DFT results

GGA-PBEsol run on B3PSb2 (P3m1), neutral P-on-B antisite (next to 3 P and 1 Sb), under +1% of biaxial strain in the (0001) plane ({111} on the underlying cubic axes), 54-atom cell finished: mean radial shift ⟨Δr⟩ of the defect's first neighbours (negative if inward) = 0.272 Å, greatest distance moved by any host atom = 0.347 Å
GGA-PBE run on LiYAlSi2 (#44), neutral missing Al atom (VAl), 35-atom cell finished: mean radial shift ⟨Δr⟩ of the defect's first neighbours (negative if inward) = -0.062 Å, greatest distance moved by any host atom = 0.087 Å
GGA-PBEsol run on ZrTaN2 (#187), neutral Ta-on-Zr antisite (TaZr), 36-atom cell finished: mean radial shift ⟨Δr⟩ of the defect's first neighbours (negative if inward) = -0.046 Å, greatest distance moved by any host atom = 0.049 Å
GGA-PBE run on Cs2Tl2Cl3F3 (#160), neutral missing Tl atom (VTl) (site 2 of 2), 30-atom cell finished: mean radial shift ⟨Δr⟩ of the defect's first neighbours (negative if inward) = 0.753 Å, greatest distance moved by any host atom = 0.877 Å
GGA-PBE run on Ba2PbTiO6 (P4mm), neutral O vacancy (6-fold site), 40-atom cell finished: mean radial shift ⟨Δr⟩ of the defect's first neighbours (negative if inward) = -0.123 Å, greatest distance moved by any host atom = 0.361 Å
r²SCAN run on Hf2ZrTa3N6 (#156), neutral missing Hf atom (VHf) (site 2 of 2), 48-atom cell finished: mean radial shift ⟨Δr⟩ of the defect's first neighbours (negative if inward) = 0.040 Å, greatest distance moved by any host atom = 0.075 Å
GGA-PBE run on MgLa6In (#8), neutral missing La atom (VLa) (site 5 of 6), 24-atom cell finished: mean radial shift ⟨Δr⟩ of the defect's first neighbours (negative if inward) = -0.040 Å, greatest distance moved by any host atom = 0.187 Å
GGA-PBE run on NaO (#189), neutral missing O atom (VO) (site 1 of 2), 36-atom cell finished: mean radial shift ⟨Δr⟩ of the defect's first neighbours (negative if inward) = -0.109 Å, greatest distance moved by any host atom = 0.197 Å
GGA-PBE run on InGaAl8As10 (#1), neutral missing As atom (VAs) (site 8 of 10), 40-atom cell finished: mean radial shift ⟨Δr⟩ of the defect's first neighbours (negative if inward) = -0.288 Å, greatest distance moved by any host atom = 0.471 Å
GGA-PBEsol run on KCu4S3 (#123), neutral missing Cu atom (VCu), 32-atom cell finished: mean radial shift ⟨Δr⟩ of the defect's first neighbours (negative if inward) = -0.067 Å, greatest distance moved by any host atom = 0.149 Å
GGA-PBEsol run on Ga2AlAs3 (Imm2), neutral Ga vacancy, 30-atom cell finished: mean radial shift ⟨Δr⟩ of the defect's first neighbours (negative if inward) = -0.278 Å, greatest distance moved by any host atom = 0.315 Å
GGA-PBEsol run on InGaAlSb3 (P1), neutral Al vacancy (site 1 of 2), 24-atom cell finished: mean radial shift ⟨Δr⟩ of the defect's first neighbours (negative if inward) = -0.316 Å, greatest distance moved by any host atom = 0.442 Å
r²SCAN run on CdHgSeTe (#156), neutral missing Hg atom (VHg), 36-atom cell finished: mean radial shift ⟨Δr⟩ of the defect's first neighbours (negative if inward) = -0.147 Å, greatest distance moved by any host atom = 0.294 Å
GGA-PBE run on WTi3Si4 (#25), neutral missing W atom (VW), 32-atom cell finished: mean radial shift ⟨Δr⟩ of the defect's first neighbours (negative if inward) = -0.061 Å, greatest distance moved by any host atom = 0.173 Å
r²SCAN run on rock-salt NbC (#225), neutral missing C atom (VC), 54-atom cell finished: mean radial shift ⟨Δr⟩ of the defect's first neighbours (negative if inward) = 0.091 Å, greatest distance moved by any host atom = 0.091 Å
LDA run on AlNbN2 (R-3m), neutral Nb vacancy, 28-atom cell finished: mean radial shift ⟨Δr⟩ of the defect's first neighbours (negative if inward) = 0.034 Å, greatest distance moved by any host atom = 0.081 Å
GGA-PBEsol run on Na2AuSn (#216), neutral Au-on-Na antisite (AuNa) (next to 4 Na and 4 Sn), 32-atom cell finished: mean radial shift ⟨Δr⟩ of the defect's first neighbours (negative if inward) = -0.133 Å, greatest distance moved by any host atom = 0.268 Å
r²SCAN run on Sn3SSeTe (#156), neutral missing Sn atom (VSn) (next to 3 S and 3 Se), 24-atom cell finished: mean radial shift ⟨Δr⟩ of the defect's first neighbours (negative if inward) = 0.201 Å, greatest distance moved by any host atom = 0.390 Å
r²SCAN run on WZ AlAs, neutral missing As atom (VAs), 36-atom cell finished: mean radial shift ⟨Δr⟩ of the defect's first neighbours (negative if inward) = -0.217 Å, greatest distance moved by any host atom = 0.307 Å
PBE+D3(BJ) run on SnGeSSe3 (#156), neutral Se-on-Sn antisite (SeSn), 24-atom cell finished: mean radial shift ⟨Δr⟩ of the defect's first neighbours (negative if inward) = -0.036 Å, greatest distance moved by any host atom = 0.044 Å
GGA-PBE run on Cd2SSe (#6), neutral missing S atom (VS) (site 4 of 4), 32-atom cell finished: mean radial shift ⟨Δr⟩ of the defect's first neighbours (negative if inward) = -0.217 Å, greatest distance moved by any host atom = 0.800 Å
r²SCAN run on LiHS (#26), neutral missing S atom (VS) (site 1 of 2), 24-atom cell finished: mean radial shift ⟨Δr⟩ of the defect's first neighbours (negative if inward) = -1.454 Å, greatest distance moved by any host atom = 1.459 Å
GGA-PBEsol run on CoSn2 (#140), neutral missing Co atom (VCo), 24-atom cell finished: mean radial shift ⟨Δr⟩ of the defect's first neighbours (negative if inward) = 0.004 Å, greatest distance moved by any host atom = 0.044 Å
GGA-PBEsol run on Ge5SiC2 (#156), neutral missing Ge atom (VGe) (next to 3 Ge and 1 Si), 32-atom cell finished: mean radial shift ⟨Δr⟩ of the defect's first neighbours (negative if inward) = -0.427 Å, greatest distance moved by any host atom = 0.521 Å
GGA-PBEsol run on K2Sb2ZrS6 (#147), neutral S-on-Sb antisite (SSb), 33-atom cell finished: mean radial shift ⟨Δr⟩ of the defect's first neighbours (negative if inward) = -0.028 Å, greatest distance moved by any host atom = 0.254 Å
GGA-PBE run on TiN (#139), neutral missing Ti atom (VTi), under +3.6% of biaxial strain in the (001) plane, 32-atom cell finished: mean radial shift ⟨Δr⟩ of the defect's first neighbours (negative if inward) = 0.062 Å, greatest distance moved by any host atom = 0.083 Å
r²SCAN run on Ta2VC3 (#139), neutral missing vanadium atom (Va_V), 30-atom cell finished: mean radial shift ⟨Δr⟩ of the defect's first neighbours (negative if inward) = 0.053 Å, greatest distance moved by any host atom = 0.193 Å
GGA-PBE run on TaTiC2 (#123), neutral Ta-on-Ti antisite (TaTi), 32-atom cell finished: mean radial shift ⟨Δr⟩ of the defect's first neighbours (negative if inward) = 0.013 Å, greatest distance moved by any host atom = 0.018 Å
GGA-PBEsol run on Mg3ZnS4 (Cmmm), neutral Mg vacancy (site 2 of 2), 32-atom cell finished: mean radial shift ⟨Δr⟩ of the defect's first neighbours (negative if inward) = 0.046 Å, greatest distance moved by any host atom = 0.133 Å
GGA-PBE run on AlCu (P-6m2), neutral Al vacancy, 36-atom cell finished: mean radial shift ⟨Δr⟩ of the defect's first neighbours (negative if inward) = -0.033 Å, greatest distance moved by any host atom = 0.066 Å
GGA-PBE run on Hf2TiWSi8 (#21), neutral missing Si atom (VSi) (next to 2 Hf, 9 Si, 2 Ti and 1 W), 24-atom cell finished: mean radial shift ⟨Δr⟩ of the defect's first neighbours (negative if inward) = -0.094 Å, greatest distance moved by any host atom = 1.241 Å
GGA-PBEsol run on AlSb (Cmcm), neutral Al vacancy, 32-atom cell finished: mean radial shift ⟨Δr⟩ of the defect's first neighbours (negative if inward) = -0.019 Å, greatest distance moved by any host atom = 0.140 Å